Computed values

## Ru (space group P63/mmc), Cl-N pair (Cl off-centre on a vacant Ru site and interstitial N), 96-site supercell, 4.41 Å apart, sharing 1 host neighbour, Cl beside 4 Ru, N beside 5 Ru
RPBE on rescaled r²SCAN geometries results
remark: not checked against measurements; may include binding to the vacancy beside Cl; the interaction reaches far, so further shells and periodic images may matter; may not be converged with the k-mesh
binding energy of the complex (positive if association is favoured): 0.050 eV